Computed values

Compound	Symmetry	Theory	Bulk modulus K [GPa]
Hf-Pd-Li compound HfPd₂Li	#225	PET-OMAD-S (machine-learned potential)	126